formula	space group	case	method	energy relative to the unstrained structure [meV per atom]	average of the two in-plane principal stresses (tension taken as positive) [GPa]
NbAg4	I4/m	-1% biaxial strain in the (001) plane	PET-OMAD-S (machine-learned potential)	1.095	-1.537
MgMoN2	P63/mmc	+2.4% biaxial strain in the (11-20) plane, other dimensions held	PET-OMat-S (machine-learned potential)	18.52	12.36